Simulation summary

Task: estimate the DFT (PBEsol) result for La3LuAl4O12 in Im-3m (remark: doubtful: the cell and its end members may not have kept one structure).
Answer: mixing energy relative to LaAlO3 and LuAlO3 in the Pm-3m structure 4.308 meV/atom

Task: estimate the AM05 result for LaLuAl2O6 in P4/mmm (remark: doubtful: it includes the strain energy of another functional's geometry).
Answer: mixing energy relative to LaAlO3 and LuAlO3 in the Pm-3m structure 4.705 meV/atom